{"compound": "chalcopyrite-type CuPN2(101) on cubic BP(100)", "method": "r²SCAN+rVV10 with HSE06 band edges", "ΔEv (CuPN2 relative to BP) [eV]": -0.47, "ΔEc (CuPN2 relative to BP) [eV]": 0.87}
{"compound": "amorphous La0.9B0.1O1.5 on GaN", "method": "dielectric-dependent PBE0", "remark": "a learned potential made the glass", "computed electronic band gap of the insulating layer [eV]": 5.141}